DFT results

According to r2SCAN meta-GGA, a Cu substitutional on Zn (CuZn) in cubic Ti₃Zn₂O [P4₁32] (sublattice concentration 1/8) has a substitution energy E_sub of 0.34 eV. According to AM05, an In substitutional on Zn (InZn) in monoclinic Sr₃Pt₇Zn₂ [C2/m] (sublattice concentration 1/6) (remark: doubtful: it includes the strain energy of another functional's geometry) has a substitution energy E_sub of 0.43 eV. At the HSE06 hybrid DFT level, a Te substitutional on Sb (TeSb) (site 1 of 3) in monoclinic ordered AlP₀.₂₅As₀.₃₇₅Sb₀.₃₇₅ [Cm] (sublattice concentration 1/12) (remark: doubtful: it includes the strain energy of another functional's geometry) shows a substitution energy E_sub of 0.49 eV. At the SevenNet-0 (machine-learned potential) level, Ga substituting for In (site 1 of 2) in KInCl3 [R3] (1 in 8) shows a substitution energy E_sub of 0.25 eV. According to HSE06 hybrid DFT, Cu substituting for Pd (14-fold site) in Pd5AuIn3 [P63/mcm] (1 in 20) has a substitution energy E_sub of 0.81 eV. According to HSE06 hybrid DFT, an Ag substitutional on Au (AgAu) in rhombohedral Sr₃Au₂ [R-3] (sublattice concentration 1/12) has a substitution energy E_sub of 0.98 eV. According to HSE06 hybrid DFT, a Ti substitutional on Y (TiY) in monoclinic yttrium disilicate [P2₁/m] (sublattice concentration 1/8) has a substitution energy E_sub of 2.91 eV. At the DFT (PBEsol) level, a Cr substitutional on vanadium (Cr_V) in orthorhombic SrV₂O₅ [Pmmn] (sublattice concentration 1/8) (remark: doubtful: it relaxed to a cell whose proportions differ from the given one's by over 8%) shows a substitution energy E_sub of 1.83 eV. At the r2SCAN meta-GGA level, a Co substitutional on Fe (CoFe) in rhombohedral NaLa₂FeO₆ [R-3] (sublattice concentration 1/4) shows a substitution energy E_sub of 1.90 eV. At the WC level, a P substitutional on N (PN) in anti-ReO3-type sodium nitride (sublattice concentration 1/8) (remark: doubtful: it includes the strain energy of another functional's geometry) shows a substitution energy E_sub of -1.12 eV. According to r2SCAN meta-GGA, Sb substituting for Te in Cd3HgSe2Te2 [Cmm2] (1 in 8) (remark: doubtful) has a substitution energy E_sub of 1.58 eV. According to PET-OMat-S (machine-learned potential), a Ga substitutional on Al (GaAl) in tetragonal LaZn₂Al₂ [I4/mmm] (sublattice concentration 1/10) has a substitution energy E_sub of -0.08 eV.